{"compound": "rhombohedral zirconium diselenide", "space_group": "R-3m", "system": "nanosheet, 4-layer-thick film", "method": "HSE06+D3", "nearest-neighbor distance averaged over all atoms [Å]": 2.684, "thickness t measured between outermost atomic centres [Å]": 22.68, "average spacing between neighboring layers [Å]": 6.518}